First-principles data

r2SCAN+rVV10 run on Co₂NiSi₃(112̄0) surface (P3̄m1), 7.8 Å slab finished: calculated band gap = 0.00 eV